Computed values

crystal	space group	system	method	remark	result
Y,W co-doped antipolar orthorhombic Pbca HfO₂ with 6.25% Y and 3.12% W on the cation sites	-	no applied stress, one SQS realization with cell contents Hf₂₉Y₂WO₆₄	r2SCAN+rVV10	not checked against measurements	E − E_Pca2_1 -19.7 meV per formula unit
antimony tritelluride	R3̄m	tetradymite structure, shear on the (0001) plane in the [21̄1̄0] direction, all other stress components relaxed	r2SCAN+rVV10	-	shear modulus G at small strain 16.3 GPa
HfZrO4	Pc	Al on Hf's site next to Ti on Hf's site, polar orthorhombic phase, Hf and Zr in alternate (001) planes, charge -2, spin 1/2, about C1 symmetry, nucleus: Ti with 6 O at 1.98 to 2.19 Å, part of the defect and with the most spin	DD-PBE0 on HSE06 geometries	not checked against measurements	⁴⁷Ti QCC 44.0 MHz
TS-2 of aqueous HF₂⁻ attack cleaving the Si–Si bond in Si(OH)₃-SiH₂F, a silicon cluster model	-	3 further explicit waters, etchant at 1 mol/L, associative path; at this point: Si-Si breaks	ωB97M-V/SMD//B3LYP-D4	-	Si-Si Wiberg bond order (bond to the leaving group) 0.28; IAO charge on the central Si atom 1.87 e; q_IAO(leaving Si) 0.30 e
otherwise clean InN(10-10)	-	reaction CH3* → CH2* + H* (decomposition of an adsorbed fragment; the group's H moves to a surface N atom that is three or more bonds from its site, and its C atom bonds to a surface In atom that is two bonds from its site) at two bonded surface atoms (In-CH3 and N-H), 1.61 nm² cell	transition-state theory on rev-vdW-DF2//r2SCAN+rVV10	r2SCAN+rVV10 missed its lab check on barriers; its electronic state is in doubt; the path was followed in a higher electronic state	log k (base 10, s⁻¹), 400 °C 4.5; log k (base 10, s⁻¹), 550 °C 5.9; log k (base 10, s⁻¹), 700 °C 6.9
AbbA BccB-stacked parallel GaS bilayer	-	under -2% biaxial strain, stacking listed bottom to top, anions in uppercase	LDA	not checked against measurements	valence band edge referenced to the upper vacuum level -6.221 eV; conduction band edge with respect to the vacuum level above the slab -4.057 eV
near-interface O interstitial in SiO₂/Si(111)	-	0.9 Å into the Si from interface 1, bonded to 2 Si at charge 0, Fermi level at the VBM of Si, against O2 molecules	r²SCAN	one site in one model; the defect moves or rebonds away from this site; not checked against measurements	defect formation energy E_f for q = 0 -3.38 eV
hafnium monocarbide	Fm3̄m	solute Al atoms, chemical potentials bounded by the elemental phases or spontaneous vacancy formation, competing compounds not considered	r²SCAN	not checked against measurements	activation energy for interstitial diffusion at equilibrium under Hf-rich conditions, referenced to the most stable site 5.23 eV; activation energy for interstitial diffusion at equilibrium under C-rich conditions, referenced to the most stable site 6.68 eV